{"compound": "NaGdO2", "space_group": "I41/amd", "system": "+3% biaxial strain in the (001) plane, other dimensions held", "method": "r²SCAN0", "net magnetic moment [μB per atom]": 1.75}
{"compound": "AuFeOTe", "space_group": "Cmme", "method": "DFT-PBEsol", "net magnetic moment [μB per atom]": 0.00}